Calculated properties

Formula, System, Method, Remark, Result
RhCl3···CH3CH(CH3)OH reactant complex on the gas-phase protonolysis pathway to Rh(CH3CH(CH3)O)Cl2 + HCl, S = 0, r²SCAN-D4//ωB97X-D3(BJ), not checked against measurements; a ground state's spin is unsure, ΔH(298 K) relative to separated reactants -111.0 kJ/mol
Si, "defect pair of interstitial Cr and a substitutional Au impurity, charge 0, spin 3/2, about C3v symmetry, nucleus: Si with 4 Si at 2.32 to 2.42 Å and 1 Cr at 2.51 Å, 2.51 Å from the atom with the most spin, mean of 3 alike", HSE06, may be spin-contaminated; sensitive to the k-mesh; the isotropic part lacks core polarization, weakest principal silicon-29 hyperfine coupling 7.89 MHz; ²⁹Si hyperfine parameter A_2 (principal values ordered by magnitude) 8.48 MHz; ²⁹Si HF tensor principal value A_ii (largest in magnitude) 12.4 MHz